Computed values

optPBE-vdW predicts that TaN in Pm-3m (on the lattice of WN) has an average DOS within approximately ±0.2 eV of the Fermi level of 0.705 states/eV per atom. BEEF-vdW predicts that Nb2IrPt5 in I4/mmm (-2% uniaxial strain along [100]) has an average volume per atom of 15.9 Å³ per atom. r²SCAN predicts that SrCa2In3Bi6 in C2/m has an average DOS within approximately ±0.4 eV of the Fermi level of 0.431 states/eV per atom, a G_Hill of 13.30 GPa, a Hill-averaged Young's modulus of 36.05 GPa, a maximum phonon frequency at Γ (simulation cell) of 149.2 cm^-1, a ΔH_mix relative to SrInBi2 (P4/mmm) and CaInBi2 (P4/mmm) of 0.766 meV atom⁻¹ and a ν (Hill average) of 0.355. PET-OMAD-S (machine-learned potential) predicts that Ta2PdSb3 in P-4m2 has a G_Hill of 61.42 GPa, a Hill-averaged Young's modulus of 161.7 GPa, a second-order elastic constant C11 of 187.2 GPa, a second-order elastic constant C12 of 139.9 GPa, a second-order elastic constant C13 of 106.5 GPa and a second-order elastic constant C33 of 242.0 GPa. r²SCAN+D3(BJ) predicts that Ir2Bi2SeS in P21 has an enthalpy of formation of -0.37 eV atom⁻¹. HSE gives Ta4AsP3 in Cm an average volume per atom of 16.0 Å³ per atom. r²SCAN gives CsSe in P-6m2 an average volume per atom of 44.5 Å³ per atom. rev-vdW-DF2 gives perovskite KTaO3 a softest optical mode frequency at q = 0 (negative if unstable) of 82.56 cm^-1. r²SCANh gives RbAuSeTe2 in C2/c a calculated band gap of 1.30 eV. MN15 gives CaBi2HfO6 in R3 (-2.4% biaxial strain in the (0001) plane) an average volume per atom of 14.2 Å³ per atom. PET-OMat-S (machine-learned potential) gives Y2Se3 in C2/m (+3% biaxial strain in the (001) plane, other dimensions held) a softest optical mode frequency at q = 0 (negative if unstable) of 61.41 cm^-1. PET-OMat-S (machine-learned potential) gives Ti2NiAu in P4mm (remark: without LO-TO splitting) a highest optical phonon frequency at Γ of 275 cm^-1. optB88-vdW gives RuPdAs in F-43m (remark: without LO-TO splitting) a highest optical phonon frequency at Γ of 229 cm^-1. optB88-vdW gives NbW2S4Te2 in Cm (at 1.5 GPa) an average DOS within approximately ±0.2 eV of the Fermi level of 0.415 states/eV per atom. DFT-LDA gives cubic SnP an average volume per atom of 20.5 Å³ per atom. optB88-vdW predicts that NbMoRuC in P-6m2 has an average volume per atom of 13.5 Å³ per atom. r²SCAN+rVV10 predicts that TaVCrRu in P4mm (remark: doubtful: it includes the strain energy of another functional's geometry) has an enthalpy of formation of -0.23 eV atom⁻¹. GGA-PBEsol gives MoPt6Zn in P4/mmm an average DOS within approximately ±0.2 eV of the Fermi level of 0.670 states/eV per atom, a G_Hill of 105.7 GPa, a Hill-averaged Young's modulus of 280.2 GPa, a second-order elastic constant C11 of 377.9 GPa, a second-order elastic constant C12 of 212.4 GPa and a second-order elastic constant C13 of 214.6 GPa. GGA-PBEsol predicts that Zr3VC4 in Cmmm has an average DOS within approximately ±0.2 eV of the Fermi level of 0.351 states/eV per atom, a G_Hill of 176.7 GPa, a Hill-averaged Young's modulus of 428.5 GPa, a ν (Hill average) of 0.213, a longitudinal sound speed in the polycrystalline material of 8.561 km s⁻¹ and a shear sound speed (polycrystalline) of 5.170 km s⁻¹. HSE predicts that CdSc2Ag in P4/mmm has a calculated band gap of 0.00 eV. GGA-PBEsol predicts that Au3CuAg2 in C2/m has an average volume per atom of 16.0 Å³ per atom. GGA-PBEsol predicts that Mg3BeN2O in P4/mmm has a total (electronic + ionic) dielectric constant of 12.1. LAK gives In2Al2PSb3 in R3m (-1% biaxial strain in the (0001) plane) an average DOS within approximately ±0.2 eV of the Fermi level of 0.028 states/eV per atom. DFT-LDA predicts that GeSi3C6 in Cm (at 10 GPa) has an average DOS within approximately ±0.2 eV of the Fermi level of 0.141 states/eV per atom. HSE predicts that RbGaBr2Cl in P-1 (remark: doubtful: it includes the strain energy of another functional's geometry) has a ΔH_mix relative to RbGaCl3 (C2/m) and RbGaBr3 (C2/m) of -0.772 meV atom⁻¹. GGA-PBEsol predicts that ZnAl6SiN8 in P-42m has a softest optical mode frequency at q = 0 (negative if unstable) of 170.0 cm^-1, a mean electronic dielectric constant ε∞ of 4.920, a lattice thermal conductivity at 300 K, averaged over x, y and z of 56.59 W m⁻¹ K⁻¹, a κ_lat ⊥ c at 300 K of 59.36 W m⁻¹ K⁻¹, a phonon thermal conductivity along the c-axis at 300 K of 51.05 W m⁻¹ K⁻¹ and a mean phonon thermal conductivity κph at 300 K, excluding phonon-isotope scattering of 59.23 W m⁻¹ K⁻¹. PET-OMat-S (machine-learned potential) gives TaV3Pd4 in I4mm an average volume per atom of 15.0 Å³ per atom. r²SCAN+SOC gives YRh2GeAs in I4mm an average volume per atom of 17.4 Å³ per atom. optB86b-vdW predicts that TiTa4NbC6 in P3m1 has an average volume per atom of 11.0 Å³ per atom. DFT-LDA gives MnNbAl in P63/mmc a spin polarization near the Fermi level of -19.19 % and a highest spin magnetic moment among all atomic sites of 2.334 μ_B. r²SCAN+D4 predicts that MgZn3F8 in Immm (remark: doubtful) has a hole effective mass (harmonic mean over directions) of 2.397 mₑ. optB88-vdW gives CaRuO4 in I41/a (-0.5% biaxial strain in the (001) plane) a highest spin magnetic moment among all atomic sites of 0.966 μ_B.